Computed values

## Zr2Zn3In3 [Pmmm, no. 47]
r²SCAN results
mean atomic volume: 19.1 Å³/atom